Relaxed structures from a DFT study of atomic Cl adsorbed on Ni-terminated δ-Ni2Si(100) (axes b < a < c) precovered with 3.8 SiCl per nm²

They can include metastable forms and reference structures, such as a clean host or a free molecule. Learned potentials proposed many of the starting structures, and made any amorphous part.

A slab (Cl4Ni48Si28), relaxed in rev-vdW-DF2 with the first 32 atoms held:
80
Lattice="10.2355 0 0 -0.551 10.2207 0 0 0 25" pbc="T T F"
Ni 0.311 1.679 6
Ni 7.85 4.234 6
Ni 5.154 6.789 6
Ni 2.457 9.344 6
Ni 4.737 0.949 6.646
Ni 2.041 3.504 6.646
Ni 9.58 6.059 6.646
Ni 6.883 8.614 6.646
Si 9.008 0.055 6.872
Si 6.311 2.61 6.872
Si 3.615 5.165 6.872
Si 0.918 7.72 6.872
Si 2.542 1.332 7.232
Si -0.155 3.887 7.232
Si 7.384 6.443 7.232
Si 4.687 8.998 7.232
Ni 8.507 2.226 7.459
Ni 5.81 4.782 7.459
Ni 3.114 7.337 7.459
Ni 0.417 9.892 7.459
Ni 6.777 0.401 8.104
Ni 4.081 2.956 8.104
Ni 1.384 5.511 8.104
Ni 8.923 8.067 8.104
Ni 0.762 2.154 8.508
Ni 8.3 4.709 8.508
Ni 5.604 7.264 8.508
Ni 2.907 9.819 8.508
Ni 9.268 0.329 9.154
Ni 6.571 2.884 9.154
Ni 3.874 5.439 9.154
Ni 1.178 7.994 9.154
Si 4.988 1.213 9.324
Si 2.288 3.786 9.329
Si 7.152 8.876 9.329
Si 9.843 6.337 9.376
Si 8.763 2.494 9.71
Si 6.064 5.052 9.71
Si 3.355 7.57 9.801
Si 0.637 10.146 9.801
Ni 2.782 1.592 9.926
Ni 4.934 9.252 9.926
Ni 0.076 4.136 9.963
Ni 7.62 6.686 9.963
Ni 1.786 5.969 10.539
Ni 9.359 8.492 10.539
Ni 7.326 0.842 10.576
Ni 4.491 3.528 10.576
Ni 7.82 4.203 11.046
Ni 2.473 9.361 11.037
Ni 0.184 1.702 11.129
Ni 5.183 6.663 11.13
Ni 4.667 0.874 11.57
Ni 2.042 3.47 11.557
Ni 9.526 6.002 11.608
Ni 6.849 8.614 11.557
Si 6.25 2.545 11.706
Si 8.948 0.009 12.249
Si 2.442 1.317 12.229
Si 3.572 5.103 12.25
Ni 3.057 7.306 12.242
Si 4.678 8.897 12.229
Ni 0.389 9.833 12.242
Si -0.128 3.825 12.277
Si 7.32 6.466 12.277
Si 0.816 7.613 12.311
Ni 8.419 2.272 12.654
Ni 5.861 4.696 12.655
Ni 1.366 5.446 12.897
Ni 8.858 8.045 12.897
Ni 6.699 0.35 12.963
Ni 4.034 2.874 12.963
Si 7.711 4.086 13.781
Si 4.888 1.107 14.045
Si 7.25 1.78 14.607
Si 5.434 3.501 14.608
Cl 8.68 5.108 15.322
Cl 3.938 0.104 15.589
Cl 8.061 1.331 16.445
Cl 4.944 4.285 16.447

A slab (Cl4Ni48Si28), relaxed in rev-vdW-DF2 with the first 32 atoms held:
80
Lattice="10.2355 0 0 -0.551 10.2207 0 0 0 25" pbc="T T F"
Ni 0.311 1.679 6
Ni 7.85 4.234 6
Ni 5.154 6.789 6
Ni 2.457 9.344 6
Ni 4.737 0.949 6.646
Ni 2.041 3.504 6.646
Ni 9.58 6.059 6.646
Ni 6.883 8.614 6.646
Si 9.008 0.055 6.872
Si 6.311 2.61 6.872
Si 3.615 5.165 6.872
Si 0.918 7.72 6.872
Si 2.542 1.332 7.232
Si -0.155 3.887 7.232
Si 7.384 6.443 7.232
Si 4.687 8.998 7.232
Ni 8.507 2.226 7.459
Ni 5.81 4.782 7.459
Ni 3.114 7.337 7.459
Ni 0.417 9.892 7.459
Ni 6.777 0.401 8.104
Ni 4.081 2.956 8.104
Ni 1.384 5.511 8.104
Ni 8.923 8.067 8.104
Ni 0.762 2.154 8.508
Ni 8.3 4.709 8.508
Ni 5.604 7.264 8.508
Ni 2.907 9.819 8.508
Ni 9.268 0.329 9.154
Ni 6.571 2.884 9.154
Ni 3.874 5.439 9.154
Ni 1.178 7.994 9.154
Si 4.983 1.214 9.321
Si 2.282 3.784 9.347
Si 7.149 8.871 9.323
Si 9.837 6.324 9.38
Si 8.762 2.479 9.742
Si 6.05 5.053 9.741
Si 3.347 7.58 9.791
Si 0.657 10.137 9.785
Ni 2.788 1.592 9.939
Ni 4.934 9.253 9.913
Ni 0.082 4.135 9.982
Ni 7.617 6.697 9.98
Ni 4.462 3.497 10.549
Ni 1.793 5.972 10.543
Ni 9.37 8.486 10.534
Ni 7.267 0.802 10.569
Ni 7.873 4.261 10.991
Ni 2.505 9.395 11.043
Ni 0.312 1.704 11.055
Ni 5.175 6.749 11.085
Ni 4.732 0.93 11.597
Ni 2.032 3.483 11.592
Ni 9.545 6.022 11.625
Ni 6.839 8.591 11.583
Si 6.3 2.625 11.669
Si 9.039 0.029 12.031
Si 3.553 5.128 12.222
Ni 3.064 7.324 12.25
Si 4.643 8.947 12.201
Si 2.493 1.341 12.256
Si -0.181 3.843 12.335
Si 7.37 6.369 12.316
Si 0.84 7.619 12.321
Ni 0.439 9.836 12.26
Ni 8.448 2.209 12.372
Ni 5.803 4.725 12.439
Ni 1.363 5.455 12.913
Ni 8.854 8.062 12.922
Ni 6.741 0.341 13.043
Ni 4.069 2.929 12.979
Si 4.967 1.224 14.076
Si 7.153 8.846 14.051
Si 7.505 2.076 14.399
Si 5.733 3.682 14.434
Cl 4.065 0.254 15.66
Cl 6.257 7.936 15.677
Cl 8.409 1.657 16.221
Cl 5.21 4.438 16.29

A slab (Cl4Ni48Si28), relaxed in rev-vdW-DF2 with the first 32 atoms held:
80
Lattice="10.2355 0 0 -0.551 10.2207 0 0 0 25" pbc="T T F"
Ni 0.311 1.679 6
Ni 7.85 4.234 6
Ni 5.154 6.789 6
Ni 2.457 9.344 6
Ni 4.737 0.949 6.646
Ni 2.041 3.504 6.646
Ni 9.58 6.059 6.646
Ni 6.883 8.614 6.646
Si 9.008 0.055 6.872
Si 6.311 2.61 6.872
Si 3.615 5.165 6.872
Si 0.918 7.72 6.872
Si 2.542 1.332 7.232
Si -0.155 3.887 7.232
Si 7.384 6.443 7.232
Si 4.687 8.998 7.232
Ni 8.507 2.226 7.459
Ni 5.81 4.782 7.459
Ni 3.114 7.337 7.459
Ni 0.417 9.892 7.459
Ni 6.777 0.401 8.104
Ni 4.081 2.956 8.104
Ni 1.384 5.511 8.104
Ni 8.923 8.067 8.104
Ni 0.762 2.154 8.508
Ni 8.3 4.709 8.508
Ni 5.604 7.264 8.508
Ni 2.907 9.819 8.508
Ni 9.268 0.329 9.154
Ni 6.571 2.884 9.154
Ni 3.874 5.439 9.154
Ni 1.178 7.994 9.154
Si 4.992 1.218 9.346
Si 2.305 3.76 9.345
Si 9.827 6.32 9.315
Si 7.125 8.892 9.345
Si 3.369 7.592 9.743
Si 0.658 10.161 9.743
Si 8.742 2.477 9.788
Si 6.047 5.03 9.788
Ni 0.09 4.139 9.936
Ni 7.622 6.701 9.936
Ni 2.78 1.582 9.975
Ni 4.924 9.248 9.975
Ni 7.192 0.86 10.54
Ni 4.516 3.395 10.54
Ni 1.888 5.925 10.539
Ni 9.308 8.591 10.54
Ni 2.472 9.36 11.011
Ni 0.332 1.657 11.063
Ni 7.878 4.264 11.064
Ni 5.131 6.809 11.063
Ni 4.68 0.888 11.585
Ni 2.024 3.505 11.591
Ni 9.546 6.023 11.562
Ni 6.885 8.597 11.591
Si 0.895 7.695 11.7
Si 8.952 0.004 12.199
Si 6.286 2.583 12.155
Si 3.567 5.106 12.199
Si 2.461 1.326 12.312
Ni 8.491 2.202 12.277
Si -0.148 3.837 12.261
Ni 5.786 4.764 12.277
Si 7.333 6.447 12.261
Si 4.686 8.917 12.312
Ni 3.051 7.326 12.402
Ni 0.41 9.829 12.402
Ni 6.711 0.37 12.918
Ni 4.053 2.888 12.918
Ni 1.337 5.521 12.975
Ni 8.934 8.02 12.975
Si 5.021 1.248 14.039
Si 9.823 6.316 14.088
Si 2.062 7.197 14.425
Si 0.334 8.834 14.425
Cl 4.154 0.333 15.697
Cl 8.901 5.343 15.665
Cl 2.986 6.708 16.208
Cl -0.203 9.731 16.208

A slab (Cl4Ni48Si28), relaxed in rev-vdW-DF2 with the first 32 atoms held:
80
Lattice="10.2355 0 0 -0.551 10.2207 0 0 0 25" pbc="T T F"
Ni 0.311 1.679 6
Ni 7.85 4.234 6
Ni 5.154 6.789 6
Ni 2.457 9.344 6
Ni 4.737 0.949 6.646
Ni 2.041 3.504 6.646
Ni 9.58 6.059 6.646
Ni 6.883 8.614 6.646
Si 9.008 0.055 6.872
Si 6.311 2.61 6.872
Si 3.615 5.165 6.872
Si 0.918 7.72 6.872
Si 2.542 1.332 7.232
Si -0.155 3.887 7.232
Si 7.384 6.443 7.232
Si 4.687 8.998 7.232
Ni 8.507 2.226 7.459
Ni 5.81 4.782 7.459
Ni 3.114 7.337 7.459
Ni 0.417 9.892 7.459
Ni 6.777 0.401 8.104
Ni 4.081 2.956 8.104
Ni 1.384 5.511 8.104
Ni 8.923 8.067 8.104
Ni 0.762 2.154 8.508
Ni 8.3 4.709 8.508
Ni 5.604 7.264 8.508
Ni 2.907 9.819 8.508
Ni 9.268 0.329 9.154
Ni 6.571 2.884 9.154
Ni 3.874 5.439 9.154
Ni 1.178 7.994 9.154
Si 9.819 6.312 9.249
Si 4.989 1.214 9.374
Si 2.295 3.767 9.369
Si 7.132 8.883 9.369
Si 8.771 2.471 9.763
Si 6.04 5.059 9.763
Si 3.373 7.595 9.758
Si 0.661 10.165 9.757
Ni 0.099 4.128 9.939
Ni 7.611 6.709 9.939
Ni 2.787 1.597 9.977
Ni 4.939 9.256 9.976
Ni 7.284 0.803 10.552
Ni 4.454 3.483 10.553
Ni 1.908 5.912 10.575
Ni 9.294 8.611 10.575
Ni 7.861 4.245 11.005
Ni 2.504 9.394 10.977
Ni 0.316 1.652 11.086
Ni 5.127 6.793 11.086
Ni 9.511 5.988 11.438
Ni 4.692 0.901 11.646
Si 0.88 7.68 11.636
Si 6.291 2.588 11.7
Ni 2.012 3.535 11.657
Ni 6.916 8.588 11.657
Si 2.482 1.374 12.316
Si -0.184 3.856 12.285
Si 3.511 5.163 12.285
Si 7.354 6.412 12.285
Si 4.732 8.941 12.316
Si 8.46 10.171 12.286
Ni 8.471 2.201 12.371
Ni 5.787 4.744 12.371
Ni 3.059 7.393 12.42
Ni 0.477 9.84 12.42
Ni 6.768 0.419 12.994
Ni 4.097 2.949 12.995
Ni 1.188 5.657 12.96
Ni 9.078 7.879 12.96
Si 1.662 8.505 13.857
Si 5.044 1.272 14.12
Si 7.496 2.125 14.402
Si 5.763 3.767 14.401
Cl -0.022 6.729 14.68
Cl 4.176 0.356 15.77
Cl 8.455 1.707 16.187
Cl 5.297 4.702 16.187

A slab (Cl5Ni48Si28), relaxed in rev-vdW-DF2 with the first 32 atoms held:
81
Lattice="10.2355 0 0 -0.551 10.2207 0 0 0 22.5" pbc="T T F"
Ni 0.311 1.679 6
Ni 7.85 4.234 6
Ni 5.154 6.789 6
Ni 2.457 9.344 6
Ni 4.737 0.949 6.646
Ni 2.041 3.504 6.646
Ni 9.58 6.059 6.646
Ni 6.883 8.614 6.646
Si 9.008 0.055 6.872
Si 6.311 2.61 6.872
Si 3.615 5.165 6.872
Si 0.918 7.72 6.872
Si 2.542 1.332 7.232
Si -0.155 3.887 7.232
Si 7.384 6.443 7.232
Si 4.687 8.998 7.232
Ni 8.507 2.226 7.459
Ni 5.81 4.782 7.459
Ni 3.114 7.337 7.459
Ni 0.417 9.892 7.459
Ni 6.777 0.401 8.104
Ni 4.081 2.956 8.104
Ni 1.384 5.511 8.104
Ni 8.923 8.067 8.104
Ni 0.762 2.154 8.508
Ni 8.3 4.709 8.508
Ni 5.604 7.264 8.508
Ni 2.907 9.819 8.508
Ni 9.268 0.329 9.154
Ni 6.571 2.884 9.154
Ni 3.874 5.439 9.154
Ni 1.178 7.994 9.154
Si 4.996 1.228 9.345
Si 2.302 3.772 9.333
Si 9.832 6.32 9.334
Si 7.13 8.888 9.303
Si 8.771 2.48 9.743
Si 3.375 7.616 9.713
Si 0.669 10.17 9.721
Si 6.04 5.04 9.799
Ni 0.093 4.146 9.948
Ni 7.622 6.697 9.933
Ni 4.934 9.264 9.945
Ni 2.776 1.582 9.956
Ni 4.489 3.406 10.522
Ni 9.343 8.589 10.539
Ni 7.242 0.915 10.595
Ni 1.937 5.96 10.57
Ni 0.274 1.589 11.129
Ni 7.871 4.144 11.076
Ni 5.034 6.831 11.128
Ni 2.429 9.331 11.055
Ni 6.874 8.608 11.539
Ni 4.706 0.895 11.578
Ni 2.006 3.51 11.573
Ni 9.484 5.971 11.583
Si 0.854 7.652 11.71
Si 6.235 2.538 12.104
Si 8.421 10.212 12.091
Ni 5.777 4.745 12.222
Si 7.274 6.445 12.239
Si 2.478 1.366 12.264
Si -0.169 3.788 12.256
Si 3.55 5.128 12.258
Si 4.726 8.966 12.264
Ni 8.485 2.189 12.595
Ni 3.038 7.406 12.649
Ni 0.448 9.829 12.619
Ni 4.051 2.926 12.869
Ni 8.871 8.009 12.933
Ni 6.771 0.368 13.008
Ni 1.302 5.492 12.952
Si 2.294 9.218 13.763
Si 9.724 6.25 14.04
Si 1.847 6.92 14.599
Si 0.019 8.643 14.587
Cl 7.782 1.518 14.656
Cl 3.803 0.046 15.288
Cl 8.776 5.251 15.583
Cl 2.651 6.489 16.442
Cl -0.445 9.411 16.433

A slab (Cl5Ni48Si28), relaxed in rev-vdW-DF2 with the first 32 atoms held:
81
Lattice="10.2355 0 0 -0.551 10.2207 0 0 0 22.5" pbc="T T F"
Ni 0.311 1.679 6
Ni 7.85 4.234 6
Ni 5.154 6.789 6
Ni 2.457 9.344 6
Ni 4.737 0.949 6.646
Ni 2.041 3.504 6.646
Ni 9.58 6.059 6.646
Ni 6.883 8.614 6.646
Si 9.008 0.055 6.872
Si 6.311 2.61 6.872
Si 3.615 5.165 6.872
Si 0.918 7.72 6.872
Si 2.542 1.332 7.232
Si -0.155 3.887 7.232
Si 7.384 6.443 7.232
Si 4.687 8.998 7.232
Ni 8.507 2.226 7.459
Ni 5.81 4.782 7.459
Ni 3.114 7.337 7.459
Ni 0.417 9.892 7.459
Ni 6.777 0.401 8.104
Ni 4.081 2.956 8.104
Ni 1.384 5.511 8.104
Ni 8.923 8.067 8.104
Ni 0.762 2.154 8.508
Ni 8.3 4.709 8.508
Ni 5.604 7.264 8.508
Ni 2.907 9.819 8.508
Ni 9.268 0.329 9.154
Ni 6.571 2.884 9.154
Ni 3.874 5.439 9.154
Ni 1.178 7.994 9.154
Si 5 1.204 9.311
Si 2.287 3.766 9.314
Si 9.82 6.335 9.329
Si 7.136 8.877 9.355
Si 6.066 5.034 9.734
Si 3.36 7.603 9.741
Si 8.743 2.482 9.785
Si 0.648 10.132 9.789
Ni 2.782 1.582 9.907
Ni 0.093 4.144 9.931
Ni 7.624 6.692 9.972
Ni 4.918 9.253 9.969
Ni 7.227 0.817 10.53
Ni 1.753 6.05 10.538
Ni 4.558 3.352 10.554
Ni 9.323 8.519 10.574
Ni 0.34 1.721 11.046
Ni 5.189 6.815 11.017
Ni 7.848 4.283 11.089
Ni 2.482 9.296 11.079
Ni 4.689 0.917 11.565
Ni 2.032 3.466 11.585
Ni 9.559 6.06 11.574
Ni 6.864 8.565 11.598
Si 3.584 5.175 11.658
Si 6.328 2.571 12.017
Si 2.496 1.27 12.196
Si -0.203 3.909 12.246
Si 0.872 7.683 12.19
Ni 0.375 9.875 12.244
Si 8.387 10.201 12.236
Ni 8.517 2.189 12.268
Ni 5.718 4.737 12.342
Si 7.318 6.368 12.349
Si 4.685 8.921 12.31
Ni 3.11 7.28 12.434
Ni 6.715 0.388 12.902
Ni 1.389 5.479 12.949
Ni 4.033 2.87 13.035
Ni 8.923 8.048 12.965
Si 5.01 1.154 14.041
Si 2.257 3.768 14.061
Si 4.783 4.607 14.382
Si 3.03 6.235 14.429
Cl 7.873 6.867 14.549
Cl 1.34 2.797 15.635
Cl 4.102 0.241 15.658
Cl 5.716 4.198 16.187
Cl 2.488 6.962 16.289

A slab (Cl5Ni48Si28), relaxed in rev-vdW-DF2 with the first 32 atoms held:
81
Lattice="10.2355 0 0 -0.551 10.2207 0 0 0 22.5" pbc="T T F"
Ni 0.311 1.679 6
Ni 7.85 4.234 6
Ni 5.154 6.789 6
Ni 2.457 9.344 6
Ni 4.737 0.949 6.646
Ni 2.041 3.504 6.646
Ni 9.58 6.059 6.646
Ni 6.883 8.614 6.646
Si 9.008 0.055 6.872
Si 6.311 2.61 6.872
Si 3.615 5.165 6.872
Si 0.918 7.72 6.872
Si 2.542 1.332 7.232
Si -0.155 3.887 7.232
Si 7.384 6.443 7.232
Si 4.687 8.998 7.232
Ni 8.507 2.226 7.459
Ni 5.81 4.782 7.459
Ni 3.114 7.337 7.459
Ni 0.417 9.892 7.459
Ni 6.777 0.401 8.104
Ni 4.081 2.956 8.104
Ni 1.384 5.511 8.104
Ni 8.923 8.067 8.104
Ni 0.762 2.154 8.508
Ni 8.3 4.709 8.508
Ni 5.604 7.264 8.508
Ni 2.907 9.819 8.508
Ni 9.268 0.329 9.154
Ni 6.571 2.884 9.154
Ni 3.874 5.439 9.154
Ni 1.178 7.994 9.154
Si 4.983 1.211 9.338
Si 9.828 6.318 9.268
Si 7.146 8.879 9.334
Si 2.289 3.776 9.356
Si 8.76 2.478 9.745
Si 6.043 5.05 9.749
Si 3.359 7.585 9.773
Si 0.661 10.152 9.766
Ni 0.088 4.134 9.943
Ni 7.612 6.703 9.934
Ni 4.947 9.251 9.934
Ni 2.788 1.599 9.956
Ni 7.275 0.799 10.581
Ni 4.451 3.495 10.556
Ni 1.833 5.939 10.561
Ni 9.337 8.521 10.569
Ni 7.87 4.265 11.014
Ni 2.527 9.412 11.036
Ni 0.32 1.724 11.054
Ni 5.182 6.769 11.074
Ni 9.541 6.031 11.469
Ni 4.751 0.935 11.621
Ni 2.013 3.541 11.63
Ni 6.918 8.571 11.635
Si 6.3 2.632 11.676
Si 0.916 7.703 11.878
Si 9.058 0.04 12.052
Si 4.688 8.956 12.219
Ni 0.454 9.873 12.246
Si 2.503 1.38 12.27
Si -0.189 3.848 12.278
Si 3.508 5.142 12.265
Si 7.351 6.351 12.251
Ni 3.096 7.345 12.262
Ni 8.449 2.215 12.377
Ni 5.77 4.734 12.428
Ni 4.074 2.94 12.996
Ni 1.213 5.595 12.976
Ni 8.952 7.913 13.02
Ni 6.781 0.344 13.068
Si 7.185 8.812 14.016
Si 4.989 1.23 14.085
Si 7.511 2.102 14.414
Si 5.739 3.703 14.438
Cl -0.047 6.667 14.548
Cl 4.083 0.247 15.66
Cl 6.385 7.939 15.704
Cl 8.426 1.692 16.228
Cl 5.226 4.48 16.285

A slab (Cl5Ni48Si28), relaxed in rev-vdW-DF2 with the first 32 atoms held:
81
Lattice="10.2355 0 0 -0.551 10.2207 0 0 0 22.5" pbc="T T F"
Ni 0.311 1.679 6
Ni 7.85 4.234 6
Ni 5.154 6.789 6
Ni 2.457 9.344 6
Ni 4.737 0.949 6.646
Ni 2.041 3.504 6.646
Ni 9.58 6.059 6.646
Ni 6.883 8.614 6.646
Si 9.008 0.055 6.872
Si 6.311 2.61 6.872
Si 3.615 5.165 6.872
Si 0.918 7.72 6.872
Si 2.542 1.332 7.232
Si -0.155 3.887 7.232
Si 7.384 6.443 7.232
Si 4.687 8.998 7.232
Ni 8.507 2.226 7.459
Ni 5.81 4.782 7.459
Ni 3.114 7.337 7.459
Ni 0.417 9.892 7.459
Ni 6.777 0.401 8.104
Ni 4.081 2.956 8.104
Ni 1.384 5.511 8.104
Ni 8.923 8.067 8.104
Ni 0.762 2.154 8.508
Ni 8.3 4.709 8.508
Ni 5.604 7.264 8.508
Ni 2.907 9.819 8.508
Ni 9.268 0.329 9.154
Ni 6.571 2.884 9.154
Ni 3.874 5.439 9.154
Ni 1.178 7.994 9.154
Si 4.986 1.211 9.327
Si 2.289 3.783 9.349
Si 9.83 6.323 9.285
Si 7.148 8.877 9.349
Si 8.758 2.495 9.707
Si 6.065 5.047 9.707
Si 3.381 7.572 9.783
Si 0.638 10.172 9.783
Ni 2.78 1.609 9.945
Ni 4.951 9.251 9.945
Ni 0.076 4.132 9.957
Ni 7.616 6.686 9.957
Ni 1.826 5.934 10.541
Ni 9.321 8.531 10.541
Ni 7.336 0.836 10.591
Ni 4.485 3.538 10.592
Ni 7.819 4.201 11.049
Ni 2.49 9.379 11.018
Ni 0.167 1.734 11.144
Ni 5.217 6.648 11.144
Ni 9.53 6.006 11.489
Ni 4.675 0.882 11.572
Ni 2.004 3.539 11.612
Ni 6.92 8.579 11.612
Si 6.255 2.551 11.719
Si 0.903 7.704 11.845
Si 2.434 1.361 12.238
Ni 3.1 7.318 12.218
Si 4.722 8.892 12.238
Ni 0.399 9.878 12.218
Si -0.164 3.864 12.296
Si 3.555 5.112 12.265
Si 7.361 6.432 12.296
Si 8.407 10.213 12.265
Ni 8.403 2.282 12.703
Ni 5.871 4.681 12.704
Ni 6.705 0.339 12.962
Ni 4.023 2.881 12.963
Ni 1.256 5.623 12.958
Ni 9.042 7.945 12.958
Si 7.642 4.014 13.933
Si 4.854 1.072 14.015
Cl 0.294 7.061 14.495
Si 7.198 1.709 14.647
Si 5.365 3.445 14.648
Cl 3.862 0.025 15.501
Cl 8.479 4.899 15.598
Cl 7.961 1.212 16.489
Cl 4.83 4.177 16.492

A slab (Cl5Ni48Si28), relaxed in rev-vdW-DF2 with the first 32 atoms held:
81
Lattice="10.2355 0 0 -0.551 10.2207 0 0 0 22.5" pbc="T T F"
Ni 0.311 1.679 6
Ni 7.85 4.234 6
Ni 5.154 6.789 6
Ni 2.457 9.344 6
Ni 4.737 0.949 6.646
Ni 2.041 3.504 6.646
Ni 9.58 6.059 6.646
Ni 6.883 8.614 6.646
Si 9.008 0.055 6.872
Si 6.311 2.61 6.872
Si 3.615 5.165 6.872
Si 0.918 7.72 6.872
Si 2.542 1.332 7.232
Si -0.155 3.887 7.232
Si 7.384 6.443 7.232
Si 4.687 8.998 7.232
Ni 8.507 2.226 7.459
Ni 5.81 4.782 7.459
Ni 3.114 7.337 7.459
Ni 0.417 9.892 7.459
Ni 6.777 0.401 8.104
Ni 4.081 2.956 8.104
Ni 1.384 5.511 8.104
Ni 8.923 8.067 8.104
Ni 0.762 2.154 8.508
Ni 8.3 4.709 8.508
Ni 5.604 7.264 8.508
Ni 2.907 9.819 8.508
Ni 9.268 0.329 9.154
Ni 6.571 2.884 9.154
Ni 3.874 5.439 9.154
Ni 1.178 7.994 9.154
Si 5 1.206 9.319
Si 2.288 3.766 9.317
Si 9.824 6.333 9.322
Si 7.134 8.883 9.351
Si 6.069 5.037 9.744
Si 3.355 7.609 9.739
Si 8.748 2.477 9.781
Si 0.647 10.133 9.793
Ni 2.785 1.585 9.913
Ni 0.095 4.144 9.933
Ni 7.626 6.695 9.951
Ni 4.918 9.257 9.972
Ni 7.218 0.829 10.529
Ni 1.77 6.035 10.536
Ni 4.573 3.363 10.567
Ni 9.322 8.518 10.589
Ni 0.356 1.733 11.045
Ni 5.177 6.823 10.998
Ni 7.859 4.265 11.067
Ni 2.486 9.313 11.08
Ni 4.698 0.935 11.579
Ni 2.047 3.485 11.59
Ni 9.571 6.056 11.564
Ni 6.862 8.577 11.593
Si 3.61 5.186 11.678
Si 6.345 2.594 12.037
Si 2.51 1.293 12.207
Si 0.855 7.684 12.157
Si 8.387 10.18 12.216
Ni 8.531 2.177 12.269
Si -0.199 3.909 12.252
Si 7.369 6.417 12.29
Si 4.685 8.925 12.312
Ni 0.387 9.892 12.252
Ni 5.76 4.776 12.377
Ni 3.098 7.29 12.433
Ni 6.716 0.395 12.907
Ni 4.055 2.908 13.044
Ni 1.385 5.487 12.958
Ni 8.921 8.034 13.034
Si 5.019 1.184 14.045
Si 2.27 3.784 14.074
Si 4.802 4.642 14.407
Si 3.029 6.251 14.434
Cl 9.041 8.086 15.148
Cl 1.359 2.805 15.641
Cl 4.142 0.291 15.682
Cl 5.717 4.231 16.215
Cl 2.517 7.022 16.273

A slab (Cl4Ni48Si28), relaxed in rev-vdW-DF2 with the first 32 atoms held:
80
Lattice="10.2355 0 0 -0.551 10.2207 0 0 0 22.5" pbc="T T F"
Ni 0.311 1.679 6
Ni 7.85 4.234 6
Ni 5.154 6.789 6
Ni 2.457 9.344 6
Ni 4.737 0.949 6.646
Ni 2.041 3.504 6.646
Ni 9.58 6.059 6.646
Ni 6.883 8.614 6.646
Si 9.008 0.055 6.872
Si 6.311 2.61 6.872
Si 3.615 5.165 6.872
Si 0.918 7.72 6.872
Si 2.542 1.332 7.232
Si -0.155 3.887 7.232
Si 7.384 6.443 7.232
Si 4.687 8.998 7.232
Ni 8.507 2.226 7.459
Ni 5.81 4.782 7.459
Ni 3.114 7.337 7.459
Ni 0.417 9.892 7.459
Ni 6.777 0.401 8.104
Ni 4.081 2.956 8.104
Ni 1.384 5.511 8.104
Ni 8.923 8.067 8.104
Ni 0.762 2.154 8.508
Ni 8.3 4.709 8.508
Ni 5.604 7.264 8.508
Ni 2.907 9.819 8.508
Ni 9.268 0.329 9.154
Ni 6.571 2.884 9.154
Ni 3.874 5.439 9.154
Ni 1.178 7.994 9.154
Si 4.983 1.214 9.322
Si 2.282 3.784 9.348
Si 7.149 8.871 9.323
Si 9.836 6.324 9.38
Si 8.763 2.48 9.742
Si 6.05 5.053 9.741
Si 3.347 7.58 9.791
Si 0.658 10.138 9.785
Ni 2.789 1.593 9.939
Ni 4.934 9.253 9.914
Ni 0.083 4.135 9.982
Ni 7.617 6.698 9.981
Ni 4.462 3.497 10.549
Ni 1.793 5.973 10.543
Ni 9.371 8.486 10.534
Ni 7.267 0.803 10.569
Ni 7.874 4.263 10.99
Ni 2.506 9.396 11.043
Ni 0.315 1.705 11.054
Ni 5.176 6.751 11.084
Ni 4.732 0.931 11.599
Ni 2.033 3.484 11.593
Ni 9.546 6.022 11.625
Ni 6.84 8.592 11.584
Si 6.301 2.626 11.669
Si 9.041 0.03 12.028
Si 3.554 5.129 12.222
Ni 3.065 7.325 12.249
Si 4.644 8.948 12.203
Si 2.494 1.343 12.258
Si -0.179 3.844 12.335
Si 7.371 6.371 12.317
Si 0.841 7.62 12.318
Ni 0.441 9.837 12.26
Ni 8.45 2.21 12.369
Ni 5.804 4.727 12.436
Ni 1.364 5.457 12.914
Ni 8.856 8.063 12.921
Ni 6.742 0.344 13.044
Ni 4.072 2.931 12.981
Si 4.97 1.227 14.078
Si 7.162 8.855 14.055
Si 7.509 2.079 14.396
Si 5.737 3.685 14.432
Cl 4.071 0.26 15.666
Cl 6.284 7.959 15.697
Cl 8.418 1.665 16.216
Cl 5.224 4.449 16.287
